Task: estimate the DFT-r2SCAN result for ordered RhCd0.5Hg1.5 [Cmmm, #65] (-3% uniaxial strain along [010]).
Answer: V/N 17.9 Å3/atom